Simulation summary

* ZrHf3C4 (Pmmm, No. 47): AM05 energy of formation -0.97 eV per atom
* Rb2PtS2 (Immm, No. 71): MACE-MPA-0+D3(BJ) (machine-learned potential) energy of formation -1.01 eV per atom
* B2NP (P-4m2, No. 115): DFT-PBEsol energy of formation -0.38 eV per atom
* TiRhAs (F-43m, No. 216): OFR2 energy of formation -0.95 eV per atom
* TaMoW8 (P-1, No. 2): hybrid DFT (HSE06) energy of formation -0.05 eV per atom
* LaAgAs (P63/mmc): DFT (r2SCAN) energy of formation -0.92 eV per atom
* Lu3ScSe3O4 (Amm2, No. 38): SevenNet-l3i5 (machine-learned potential) energy of formation -2.81 eV per atom
* BaBSe3 (P1): DFT (r2SCAN) energy of formation -1.06 eV per atom